At the one-shot HSE06 on r2SCAN+rVV10 orbitals and geometries level, a substrate-free ZrO2 film with a thickness of 8 cation layers, cut parallel to the (101) plane of the polar Pca21 crystal (polar axis [001], F-substituted surfaces, 2 O per 37 Å² on each face exchanged for 2 F apiece) (remark: not checked against measurements; it may have no barrier to the lower form; only metastable; the k-mesh can miss a band edge) shows an electron affinity from the bulk CBM at the positive polar surface of 2.93 eV and a bulk-referenced electron affinity (negative polarization face) of 5.39 eV.
At the r2SCAN+rVV10 level, a substrate-free HfO2 film 6 cation layers thick, cut parallel to the (100) plane of the antipolar Pbca crystal (indexed with a = 10.0 Å, b = 5.2 Å, c = 5.0 Å, clean slab biaxially strained by -1.5%) (remark: not checked against measurements; the k-mesh can miss a band edge) shows an electron affinity χ referenced to the bulk CBM on the side with the higher vacuum level of 3.26 eV and an E_vac − E_CBM(bulk) at the face with the lower vacuum level of 2.91 eV.
At the one-shot HSE06 on r2SCAN+rVV10 orbitals and geometries level, a free-standing (010) film of 6 cation layers cut from polar orthorhombic (Pca21) Hf0.5Zr0.5O2 (polar axis c, Hf and Zr in alternate planes, in-plane lattice relaxed, with areas as cut, bare) (remark: not checked against measurements; the k-mesh can miss a band edge) shows an electron affinity (EA) based on the bulk conduction band edge, averaged over the top and bottom surfaces of 2.77 eV.
According to r2SCAN+rVV10, a free-standing (11-20) film of 3 cation layers cut from hexagonal (P-3m1) La2O3 (indexed with a = 3.9 Å, b = 3.9 Å, c = 6.1 Å, no adsorbates) (remark: not checked against measurements; the k-mesh can miss a band edge) has an electron affinity (EA) based on the bulk conduction band edge, averaged over the top and bottom surfaces of 0.24 eV.